crystal, functional, remark, minimum thermal conductivity κ_min at room temperature from the Cahill model [W m⁻¹ K⁻¹], high-temperature k_min from the Cahill model [W m⁻¹ K⁻¹], vL [km s⁻¹], shear wave speed [km s⁻¹]
amorphous SiC1.917N1.25 (2.791 g/cm3), r2SCAN+rVV10, a learned potential made the glass, 1.7, 2.8, 10.8, 6.29
amorphous germanium-tellurium (23 at.% Ge and 77 at.% Te), r2SCAN+rVV10, a learned potential made the glass; its conductivities tend to be high, 0.23, 0.23, 2.18, 1.18
amorphous IGO (Ga:In = 64:36), r2SCAN+rVV10, a learned potential made the glass, 0.99, 1.1, 5.36, 2.73
amorphous Si16.6Al12.1La11.7O40.5N19, r2SCAN+rVV10, a learned potential made the glass, 1.0, 1.2, 5.87, 3.14
amorphous SiB7.5N4 (2.116 g/cm3), r2SCAN+rVV10, a learned potential made the glass, 1.6, 2.5, 9.91, 5.82
"amorphous germanium-tellurium-selenium (47 at.% Ge, 22 at.% Te and 31 at.% Se)", r2SCAN+rVV10, a learned potential made the glass; its conductivities tend to be high, 0.33, 0.34, 2.70, 1.50
amorphous Sb14Ge12Ga8Te66, r2SCAN+rVV10, a learned potential made the glass; its conductivities tend to be high, 0.26, 0.26, 2.35, 1.29
amorphous Si35.4O52.3N12.3, r2SCAN+rVV10, a learned potential made the glass, 1.2, 1.5, 6.89, 4.09
amorphous Hf-Ta-O (cation ratio Hf:Ta = 62:38), r2SCAN+rVV10, a learned potential made the glass, 0.88, 0.96, 4.56, 2.40
amorphous antimony-selenium (56 at.% Sb and 44 at.% Se), r2SCAN+rVV10, a learned potential made the glass; its conductivities tend to be high, 0.28, 0.28, 2.38, 1.29
amorphous Si87Al13 oxynitride with 61% N, r2SCAN+rVV10, a learned potential made the glass, 1.5, 2.1, 8.92, 5.14
amorphous Si-Al-P-O (cation ratio Si:Al:P = 56:30:14), r2SCAN+rVV10, a learned potential made the glass, 1.1, 1.2, 5.99, 3.54
amorphous GaGe3Se6, r2SCAN+rVV10, a learned potential made the glass; its conductivities tend to be high, 0.33, 0.33, 2.58, 1.44
"amorphous germanium-arsenic-selenium (29 at.% Ge, 30 at.% As and 41 at.% Se)", r2SCAN+rVV10, a learned potential made the glass; its conductivities tend to be high, 0.34, 0.35, 2.68, 1.50
amorphous Hf-Al-La-Ti-O (cation ratio Hf:Al:La:Ti = 33:25:23:19), r2SCAN+rVV10, a learned potential made the glass, 0.93, 1.0, 5.05, 2.61
amorphous Sb37Te55Se8, r2SCAN+rVV10, a learned potential made the glass; its conductivities tend to be high, 0.24, 0.24, 2.23, 1.17